Simulation summary

SnB4O7 in Pmn21, (100) surface, ending in half a plane of SnO over B by DFT (r2SCAN) → vertical relaxation of surface tin (negative towards the centre of the slab) 0.00 angstrom, vertical relaxation of surface oxygen (negative towards the centre of the slab) 0.19 angstrom
BaGe2 in Pnma, (101) surface, ending in 2 Ge over Ba by DFT (r2SCAN) → vertical relaxation of surface germanium (negative towards the centre of the slab) 0.01 angstrom
Ti₃VC₃ in Cmcm, #63, (010)-oriented surface, terminated by Ti over Ti₂C₃ by DFT (r2SCAN) → vertical relaxation of surface titanium (negative towards the centre of the slab) -0.04 angstrom
Sc₅Sb₄Te in I4/m, #87, (110)-oriented surface, terminated by a half-occupied layer of ScTe over ScSb by r2SCAN+rVV10 → vertical relaxation of surface scandium (negative towards the centre of the slab) -0.33 angstrom, vertical relaxation of surface tellurium (negative towards the centre of the slab) 0.15 angstrom